DFT results

an isolated pair of neutral Ge and Sn atoms, lowest electronic state found, relative to the separate atoms by scalar-relativistic MP2 (remark: not checked against measurements) → V(r = 1.4 Å) 26.73 eV, V(r = 1.5 Å) 16.56 eV, V(r = 1.6 Å) 9.842 eV, V(r = 1.8 Å) 2.441 eV, V(r = 2 Å) -0.654 eV, V(r = 2.2 Å) -1.727 eV
underdense amorphous InGaZnO4 of density 5.24 g/cm³, Ga atom (bonded to 4 O at 1.79 to 1.90 Å) (the higher in coupling of 2 such), sample 3, generated by quenching, no defect introduced by r²SCAN (remark: such values missed their lab check; a learned potential made the glass) → ⁷¹Ga quadrupole coupling C_Q (eQV_zz/h) 15.0 MHz, electric field gradient asymmetry parameter 0.44